Compound & System & Method & N–Zr–N angle [deg] \\
\hline
gaseous ZrCp(NMe2)2⁺ & singlet, cation of: (cyclopentadienyl)bis(dimethylamido)zirconium & ωB97X-D3(BJ) & 111 \\